Simulation summary

| compound | system | theory | remark | Pt 4f7/2 BE (vs. EF, one-point calibration to experiment) [eV] | ΔBE(Pt 4f7/2) vs. the substrate peak [eV] |
|---|---|---|---|---|---|
| Pt(111) (clean surface) | surface Pt atom (bonded to 9 Pt, and to Cl of the adsorbate; level with the adsorbate-free surface's top heavy atom; one of 6 alike) beside the adsorbed product of the step TiCl3* → TiCl2* + Cl* (earlier: TiCl4 dissociates at its bond to Cl), adsorption density 0.94 nm⁻² | RPBE ΔSCF on r2SCAN+rVV10 geometries | its lab check passed, but had no case like this; the program warned about the relaxation's electronic state; the product may have lower forms | 70.94 | -0.12 |